Simulation summary

[PBEsol] (110)-oriented intermetallic Ti4WRu3 surface in P4/mmm, t_film = 10.8 Å: electron work function = 4.56 eV
[PBEsol] intermetallic YPtAg, slab cut parallel to the (010) plane, thickness ≈ 14 Å, indices referred to the ordered cell, Nd substituted for the outermost Y: electron work function = 2.20 eV